orthorhombic MnTaB3 in No. 63; r2SCAN; Mn spin moment magnitude (with SOC): 2.24 μB
Pu2Ni2Sn in P4/mbm; r2SCAN; Pu spin moment magnitude (with SOC): 4.36 μB
U3Cu3Sb4 in I-43d; r2SCAN; U spin moment magnitude (with SOC): 2.45 μB
Ti6SiTe2 in P-62m; r2SCAN; Ti spin moment magnitude (with SOC): 0.31 μB; total spin magnetic moment with spin-orbit coupling: 2.48 μB per formula unit
tetragonal UEu2F8 in No. 139; r2SCAN+U; Eu spin moment magnitude (with SOC): 6.50 μB; U spin moment magnitude (with SOC): 2.16 μB; total spin magnetic moment with spin-orbit coupling: 15.85 μB per formula unit
monoclinic PtCo6Fe in No. 12; r2SCAN; Fe spin moment magnitude (with SOC): 2.93 μB; Co spin moment magnitude (with SOC): 1.98 μB; Pt spin moment magnitude (with SOC): 0.40 μB; total spin magnetic moment with spin-orbit coupling: 14.42 μB per formula unit
rhombohedral Yb2(C3H2O6)3·6H2O in No. 155; r2SCAN+rVV10; Yb spin moment magnitude (with SOC): 0.88 μB; total spin magnetic moment with spin-orbit coupling: 1.83 μB per formula unit
Ba3Ce2UN6 in C2/m; r2SCAN; Ce spin moment magnitude (with SOC): 0.17 μB; U spin moment magnitude (with SOC): 0.58 μB; total spin magnetic moment with spin-orbit coupling: 1.28 μB per formula unit
monoclinic PuPaBa2O6 in No. 14; r2SCAN; Pu spin moment magnitude (with SOC): 4.18 μB; total spin magnetic moment with spin-orbit coupling: 4.85 μB per formula unit
brackebuschite (Pb2MnV2O9H); r2SCAN+U; Mn spin moment magnitude (with SOC): 3.33 μB; total spin magnetic moment with spin-orbit coupling: 4.00 μB per formula unit
MgMnIrO6 in P-31c; r2SCAN+U; Mn spin moment magnitude (with SOC): 2.63 μB; Ir spin moment magnitude (with SOC): 0.71 μB; O spin moment magnitude (with SOC): 0.14 μB
monoclinic NpCoCd2O6 in No. 14; r2SCAN+U; Co spin moment magnitude (with SOC): 2.57 μB; Np spin moment magnitude (with SOC): 1.05 μB; total spin magnetic moment with spin-orbit coupling: 3.94 μB per formula unit
Li2USnSe4 in P2/m; r2SCAN; U spin moment magnitude (with SOC): 1.90 μB; total spin magnetic moment with spin-orbit coupling: 1.91 μB per formula unit
hexagonal GaMnHf in No. 194; r2SCAN; Mn spin moment magnitude (with SOC): 3.50 μB
cubic RuMoWV in No. 216; r2SCAN; V spin moment magnitude (with SOC): 0.56 μB; total spin magnetic moment with spin-orbit coupling: 0.51 μB per formula unit
trigonal CmSiBO5 in No. 144; r2SCAN; absolute local spin moment on curium including SOC: 6.29 μB; total spin magnetic moment with spin-orbit coupling: 2.28 μB per formula unit
tetragonal InHfY in No. 129; r2SCAN; Hf spin moment magnitude (with SOC): 0.23 μB
monoclinic Np2AgI8 in No. 12; r2SCAN+rVV10; Np spin moment magnitude (with SOC): 3.64 μB; total spin magnetic moment with spin-orbit coupling: 6.83 μB per formula unit
Hf3Co2Rh in P4/mmm; r2SCAN; Co spin moment magnitude (with SOC): 1.52 μB; Rh spin moment magnitude (with SOC): 0.27 μB; total spin magnetic moment with spin-orbit coupling: 2.65 μB per formula unit
Na2CuHgF6 in P21/c; r2SCAN+U; Cu spin moment magnitude (with SOC): 0.79 μB
cubic PuNaFr2I6 in No. 225; r2SCAN+rVV10; Pu spin moment magnitude (with SOC): 4.73 μB
orthorhombic PuAg2S3 in No. 71; r2SCAN; Pu spin moment magnitude (with SOC): 4.02 μB; total spin magnetic moment with spin-orbit coupling: 3.90 μB per formula unit
Sc12Fe6Sb in Im-3; r2SCAN; Sc spin moment magnitude (with SOC): 0.20 μB; Fe spin moment magnitude (with SOC): 2.00 μB; total spin magnetic moment with spin-orbit coupling: 7.29 μB per formula unit
LaMnPoO6 in C2/c; r2SCAN+U; Mn spin moment magnitude (with SOC): 3.34 μB